Calculated properties

formula  space group  theory  electrons per atom (filled shells, Se 4p)  band centre from the valence band top (filled shells, Se 4p) [eV]  electrons per atom (filled shells, S 3p)  band centre from the valence band top (filled shells, S 3p) [eV]
C18H10N2SSe  Pmn21  r2SCAN+rVV10  3.9  -2.97  3.9  -3.47